At the RPBE level, K2NiF4-type barium orthostannate(0 0 1) surface (6.6 Å thick film) (remark: doubtful: it includes the strain energy of another functional's geometry) shows a surface energy of 0.40 J/m2.
According to MACE-MPA-0 (machine-learned potential), ZrCaSi2(0 1 0) surface (Amm2) (6.1 Å thick film) has a surface energy of 1.37 J/m2.
According to LDA, a (0 0 1)-oriented surface of low cristobalite (silica) (5.2 Å thick film) has a surface energy of 2.28 J/m2. As measured, SiO2 (amorphous) has a mean surface energy of 0.26 J/m² (siloxane (Si-O-Si) surface).
At the AM05 level, ZnMgSe2(10-10) surface (P63mc) (7.2 Å thick film) shows a surface energy of 0.40 J/m2.